Calculated properties

* Ba<sub>4</sub>Br<sub>5</sub>Sb in C2/m: HSE06 calculated energy band gap 2.35 eV
* Pt<sub>2</sub>Si<sub>2</sub>Sn in P6<sub>3</sub>/mmc, As<sub>Sn</sub>, site fraction 1/8: r2SCAN+SOC average DOS within approximately ±0.4 eV of the Fermi level 0.293 states/eV per atom
* ClO<sub>3</sub>ScSr<sub>2</sub> in P4/nmm, (100) slab, film thickness 10.2 Å: HSEsol ionization potential (IP) 5.32 eV
* BaCaFeO<sub>6</sub>Sr in I-4: PBEsol density 5.036 g cm⁻³, average nearest-neighbour interatomic distance 2.036 Å, average bond length from Ba to its 12 closest atoms 2.946 Å, average bond length from Ca to its 12 closest atoms 2.924 Å
* CoFe<sub>8</sub>Ni in P3m1, Al<sub>Fe</sub> (site 5 of 8), with 12.5% aluminum: PBEsol (remark: doubtful) average DOS within approximately ±0.4 eV of the Fermi level 1.212 states/eV per atom, spin polarization around the Fermi energy -2.69 %, net spin magnetisation per cell 3.178 Bohr magnetons, highest spin moment of any atom 1.465 Bohr magnetons
* BiO<sub>6</sub>Ru<sub>2</sub>Sc in R3, neutral v<sub>Ru</sub> (site 1 of 2), 30-atom simulation cell, with respect to the elemental phases: HSE06 (remark: doubtful: it includes the strain energy of another functional's geometry) E<sub>form</sub> 0.75 eV
* GaGe<sub>2</sub>Pd<sub>8</sub> in Immm, (001) slab, film thickness 5.8 Å: r²SCAN surface energy γ 1.40 J m⁻²
* F<sub>5</sub>LiTl<sub>4</sub> in I4/m, Cl<sub>F</sub> (2-fold site), site fraction 1/15: PBEsol lattice parameter along the a axis 9.408 Å, lattice parameter c 4.153 Å, average bond length at the dopant site (2 nearest neighbors) 2.335 Å, volumetric strain based on volume per atom 3.819 %
* AlC<sub>2</sub>SiTi<sub>4</sub> in P-6m2, (11-20) slab, film thickness 4.5 Å: HSE06 average DOS within approximately ±0.2 eV of the Fermi level 0.364 states/eV per atom
* sodium hexatitanate (Na<sub>2</sub>Ti<sub>6</sub>O<sub>13</sub>) in C2/m: HSE06 calculated largest eigenvalue gap in the neighborhood of the Fermi level 4.652 eV, calculated gap between the highest occupied and lowest unoccupied levels 4.652 eV [experiment: band gap = 3.5 eV (powder)]
* Al<sub>3</sub>As<sub>4</sub>In<sub>4</sub>P<sub>3</sub> in Cm, Ge<sub>Al</sub> (site 2 of 3), site fraction 1/9: PBEsol substitution energy E<sub>sub</sub> 1.54 eV
* La<sub>6</sub>RuSn<sub>2</sub> in P-62m, (10-10) slab, film thickness 21.8 Å: r²SCAN average nearest-neighbour interatomic distance 3.138 Å, z<sub>max</sub> − z<sub>min</sub> of the slab's atomic positions 20.78 Å, minimum interatomic distance 2.835 Å
* Ca<sub>2</sub>CuGa<sub>4</sub>Ni<sub>3</sub> in P-4m2, neutral v<sub>Ni</sub> (5-fold site), 30-atom simulation cell, with respect to the elemental phases: HSE06 (remark: doubtful: it includes the strain energy of another functional's geometry) E<sub>form</sub> 0.82 eV
* CoPt<sub>6</sub>Sn in P4/mmm, neutral C<sub>i</sub>, 32-atom simulation cell: r²SCAN (remark: doubtful) net spin magnetisation per cell 1.325 Bohr magnetons
* Al<sub>2</sub>Ga<sub>2</sub>Mn<sub>3</sub>, film, in (100) orientation,, slab thickness of about 8 Å, indexed in the ordered cell, Al atoms nearest the surface replaced with Tl: PBEsol+DMFT long-time d-shell moment in the paramagnet (maximum over sites) 3.285 Bohr magnetons, largest unscreened (instantaneous) d-shell local moment 3.470 Bohr magnetons
* PdNiSi2 in P21/m: optB86b-vdW average DOS within approximately ±0.4 eV of the Fermi level 0.311 states/eV per atom
* Pb4SSe2Te in R3m, (11-20) surface, 8.7 Å film: HSE03 calculated energy band gap 1.59 eV
* AgCu<sub>4</sub> in P4/nmm, (101) slab, film thickness 10.7 Å: HSE12s (remark: doubtful: it includes the strain energy of another functional's geometry) surface energy γ 1.21 J m⁻²
* In6NAs5 in Cm, neutral As vacancy (site 2 of 3), 36-atom cell: MS1 calculated gap between the highest occupied and lowest unoccupied levels 0.000 eV
* Sr3MgIn in Cmcm, (001) surface, 5.8 Å film: PBEsol average DOS within approximately ±0.2 eV of the Fermi level 0.925 states/eV per atom
* germanium (Ge) in I4/mmm: r²SCAN average DOS within approximately ±0.4 eV of the Fermi level 0.432 states/eV per atom
* GeTi<sub>3</sub> in I4/mmm, Bi<sub>Ge</sub>, site fraction 1/9: r²SCAN lattice parameter along the a axis 3.903 Å, lattice parameter c 8.591 Å, average bond length at the dopant site (12 nearest neighbors) 2.942 Å, volumetric strain based on volume per atom 1.871 %
* ordered Mg<sub>0.5</sub>Cd<sub>0.25</sub>Hg<sub>0.25</sub>Te in Amm2, neutral v<sub>Mg</sub>, 32-atom simulation cell, with respect to the elemental phases: r²SCAN E<sub>form</sub> 4.04 eV
* AcAt<sub>3</sub> in P6<sub>3</sub>/m: PBEsol C13 20.75 GPa, C33 35.17 GPa, C44 18.85 GPa, polycrystalline Poisson's ratio ν (Hill average) 0.285, v<sub>L</sub> (polycrystal) 2.139 km/s, isotropic aggregate V<sub>S</sub> 1.172 km/s
* Ni<sub>8</sub>Pt in I4/mmm, (100) slab, film thickness 7.5 Å: PET-OMat-S (machine-learned potential) surface energy γ 2.27 J m⁻²
* NiCr2O4 in I41/amd, Li substituting for Ni, 1 in 4: PBEsol (remark: doubtful) substitution energy E<sub>sub</sub> -3.29 eV
* Al<sub>2</sub>FeMn in I-4m2, neutral v<sub>Al</sub> (site 1 of 2), 36-atom simulation cell: PBEsol+DMFT long-time d-shell moment in the paramagnet (maximum over sites) 3.076 Bohr magnetons, largest unscreened (instantaneous) d-shell local moment 3.322 Bohr magnetons
* ordered InP<sub>0.25</sub>As<sub>0.75</sub> in Pmn2<sub>1</sub>, (110) slab, film thickness 8.3 Å: r2SCAN+SOC ionization potential (IP) 5.06 eV
* Al<sub>6</sub>FeSi<sub>2</sub> in P-62m: PBEsol calculated energy band gap 0.00 eV
* Ge<sub>3</sub>MoNi<sub>2</sub> in Pmc2<sub>1</sub>, (010) slab, film thickness 8.8 Å: r²SCAN average DOS within approximately ±0.2 eV of the Fermi level 0.697 states/eV per atom
* Cd<sub>6</sub>S<sub>9</sub>Se<sub>2</sub>TeZn<sub>6</sub> in P31m: r²SCAN volume 23.7 Å³ per atom
* ordered In<sub>0.2</sub>Ga<sub>0.8</sub>As<sub>0.2</sub>Sb<sub>0.8</sub> in Imm2: PET-MAD-S 1.6 (machine-learned potential) (remark: without LO-TO splitting) ω<sub>max</sub>(Γ) 244 cm⁻¹